Calculated properties

Ge₄SeS₃ (P1̄), Bi_Se, an ordered alloy
functional: r2SCAN+rVV10
remark: this charge state isn't settled
shortest Bi–Ge bond length, q = +1: 2.76 Å
Δr(Bi) from the lattice site, q = +1: 0.29 Å

gas-phase ion-pair formation e⁻ + SnCl3(NHMe) → SnCl2(NHMe)⁺ + Cl⁻ + e⁻
functional: CCSD(T)//ωB97X-D3(BJ)
remark: not checked against measurements
0 K thermochemical threshold energy: 7.88 eV